Computed values

titanium niobium nitride Ti$_{4}$NbN in C2/c, no. 15 / r2SCAN meta-GGA (remark: metallic, and in good metals electrons carry most of the heat) / bulk over shear modulus 2.85 / longitudinal sound speed 6.35 km/s / transverse sound speed 3.11 km/s / mean sound speed 3.49 km/s / Debye temperature 419 K / minimum lattice thermal conductivity 1.1 W/(m K)